DFT results

Formula & Space group & expt. & Theory & Result \\
\hline
NiAs-type CrSb & P63/mmc & ordered moment 2.7 μB (for Cr, 298 K, neutron diffraction) & DFT (r2SCAN) & largest atomic magnetic moment 3.24 μB; magnetization 0.00 T; absolute DOS spin polarization at EF 0.00 %; energy by which FM order is favored over the best competing order -80 meV per magnetic atom \\
NaZn2InTe4 & I-4, tetragonal & - & r2SCAN+rVV10 & crystal density 5.01 g/cc; energy relative to competing phases 57 meV/atom; energy of cohesion 2.72 eV/atom \\
CePa2O7 & Immm, orthorhombic & - & hybrid DFT (HSE06) & calculated E_gap 2.2 eV \\
In3GaSb4 & I-42m & - & r2SCAN with independent particles and HSE06's gap & polarization anisotropy of the absorption onset 0.03 eV; ε∞ (IPA) 13.16; maximum theoretical power conversion efficiency (PCE) of a solar absorber layer 500 nm thick 20.4 %; linear absorption coefficient at a wavelength of 589 nm 20.08 per μm \\